With transition-state theory on r2SCAN+rVV10, we obtain for the reaction [C7H5O2]* + Ru(tmm)(CO)3 → [C7H5O2]Ru(tmm)(CO)2* + CO (Ru(tmm)(CO)3 = tricarbonyl(trimethylenemethane)ruthenium) at a full inhibitor layer of benzoic acid (bound by PhCOOH → C7H5O2* + ½ H2; 5.6 per nm²) on bare TiN(100) (1.78 nm² cell, gas at 10 Pa) (remark: not checked against measurements; a structure isn't fully relaxed; from a constrained structure, not a true saddle; its electronic state is in doubt; other bonds change too; the final products' energy is unknown; with estimated vibrations) a log10 of the net rate per site in s⁻¹ at 150 °C, ignoring competing reactions of -185.7, a log10 of the net rate per site in s⁻¹ at 250 °C, ignoring competing reactions of -150.7 and a log10 of the net rate per site in s⁻¹ at 350 °C, ignoring competing reactions of -126.8.

Calculations on the reaction Hf(NMe2)4 → C8H23HfN4* + H* (by C-H scission; Hf(NMe2)4 = tetrakis(dimethylamido)hafnium) at a full inhibitor layer of isopropanol (bound by iPrOH → C3H7O* + ½ H2; 3.4 per nm²) on bare Cu(111) (1.48 nm² cell, gas at 10 Pa) with transition-state theory on r2SCAN+rVV10 (remark: not checked against measurements; with estimated vibrations) yield a log10 of the forward prefactor in s⁻¹ at 250 °C, with the adsorbed state as the initial state of 9.9 and a log10(k/s⁻¹) from the adsorbed state at 250 °C of -1.8.

With transition-state theory on r2SCAN+rVV10, we obtain for the reaction [C8H17O3P]H* + Hf(NMe2)4 → [C8H17O3P]Hf(NMe2)3* + HNMe2 (Hf(NMe2)4 = tetrakis(dimethylamido)hafnium) at a full inhibitor layer of octylphosphonic acid (bound by OctPO3H2 → PC8H18O3* + ½ H2; 5.7 per nm²), less one molecule per cell, on clean ruthenium (0001) surface (1.57 nm² supercell, gas pressure 10 Pa) (remark: not checked against measurements; a lower path may exist; from a constrained structure, not a true saddle; the reference layer relaxed to a lower form; with estimated vibrations) a k_B T² d ln k/dT for the reaction from the adsorbed state at 250 °C of 5.31 eV, a log10 of the forward prefactor in s⁻¹ at 250 °C, with the adsorbed state as the initial state of 8.6, a log10(k/s⁻¹) from the adsorbed state at 250 °C of -42.6 and a base-10 logarithm of the reactive sticking coefficient, 250 °C of -55.6.

With transition-state theory on optB88-vdW//r2SCAN+rVV10, we obtain for the reaction [C4H9S]* + Hf(NMe2)4 → NMe2* + [C4H9S]Hf(NMe2)3 (Hf(NMe2)4 = tetrakis(dimethylamido)hafnium) at a full inhibitor layer of butanethiol (bound by BuSH → C4H9S* + ½ H2; 5.3 per nm²) on W(110), with half a layer of O in threefold hollows (2×1) (1.70 nm² cell, gas at 10 Pa) (remark: not checked against measurements; an inhibitor lifts off the surface, over an unknown barrier; from a constrained structure, not a true saddle; with estimated vibrations) a log10(k/s⁻¹) from the adsorbed state at 250 °C of -48.8.

Calculations on Mo(CO)6 adsorbed on a full inhibitor layer of benzenethiol (bound by PhSH → C6H5S* + ½ H2; 2.0 per nm²), less one molecule per cell, on clean molybdenum (110) surface (surface cell area 1.54 nm²) with transition-state theory on rev-vdW-DF2//r2SCAN+rVV10 (remark: not checked against measurements; the adsorbed molecule has taken so much charge that it has all but reacted; with estimated vibrations) yield an Arrhenius desorption activation energy of the intact molecule at 250 °C of 4.87 eV, a lg(k_des/s⁻¹), molecular desorption, T = 150 °C of -37.4, a lg(k_des/s⁻¹), molecular desorption, T = 250 °C of -26.3 and a lg(k_des/s⁻¹), molecular desorption, T = 350 °C of -18.8.

With rev-vdW-DF2//r2SCAN+rVV10, we obtain for the reaction Hf(MeCp)2Me(OMe) → Hf(MeCp)2(OMe)* + Me* (Hf(MeCp)2Me(OMe) = methoxo(methyl)bis(methylcyclopentadienyl)hafnium) on bare Pt(111) (1.07 nm² cell) (remark: not checked against measurements; its electronic state is in doubt) a ΔE_r for forming the adsorbed products from the non-interacting reactants, with the surface annealed of -3.37 eV.

Calculations on bis(ethylcyclopentadienyl)ruthenium adsorbed on a full inhibitor layer of 3-hexyne (bound by hexyne + H* → C6H11*; 2.8 per nm²), less one molecule per cell, on native cobalt oxide, modelled as wurtzite CoO(0001) with 5.7 bridging OH/nm² (1.40 nm² supercell, gas pressure 10 Pa) with transition-state theory on rev-vdW-DF2//r2SCAN+rVV10 (remark: not checked against measurements; this method nearly closes the oxide's gap; with estimated vibrations) yield a log10 of the equilibrium fractional coverage by the intact molecule at 250 °C, ignoring reactions of -7.3.

With transition-state theory on optB88-vdW//r2SCAN+rVV10, we obtain for the reaction HfCp(OMe)3 → Hf(C5H5)(OMe)2* + OMe* (HfCp(OMe)3 = (cyclopentadienyl)trimethoxohafnium) on bare C54 TiSi₂(001) surface (1.57 nm² supercell, gas pressure 10 Pa) (remark: r2SCAN+rVV10 missed its lab check on sticking probabilities; other bonds change too; the slab has a lower form) a log10(k/s⁻¹) from the adsorbed state at 250 °C of 8.1.